First-principles data

compound; space group; case; method; remark; result
TaHfVTe6; R3; -; v2-sregTM; -; net magnetic moment μ 0.22 Bohr magnetons per atom
Sn3VSe3Te5; P3m1; -; DFT-HSE06; -; net magnetic moment μ 0.16 Bohr magnetons per atom
Al3GaNAs3; P3m1; -; DFT-r2SCAN; -; V/N 19.4 A^3/atom
Sn2HfGeO8; Cmmm; -; MACE-MPA-0 (machine-learned potential); -; V/N 11.9 A^3/atom
MoNbF6; Fm-3m; -; DFT-HSE06; -; maximum local spin moment 2.473 μB
SnCs2BrCl3I2; Aem2; -; EV93; -; effective mass of electrons 0.53 m_0
tetragonal RhTi; -; +1.5% uniaxial deformation along [001]; rSCAN; doubtful: the average over energy may be far from the value at the Fermi level itself, and can even change the other way; DOS near EF (about ±0.2 eV) 1.175 states/eV per atom
Rb2TeO2F4; I4/m; -1.5% uniaxial deformation along [100]; SevenNet-0 (machine-learned potential); -; V/N 20.8 A^3/atom